First-principles data

crystal  case  method  remark  atoms-in-molecules (AIM) charge on the Nb undergoing attack [e]  Bader charge on the leaving O atom [e]
glassy Nb₂O₅  reaction Nb-O + NH3 → Nb-NH2 + H-O of one molecule with one Nb-O bond, before the molecule arrives, at one 1.84 Å bond selected for its low-energy transition state, attacked Nb coordinated to 5 O, leaving O to 2 Nb at 132° to that bond  r2SCAN+rVV10  a learned potential made the glass  2.81  -1.11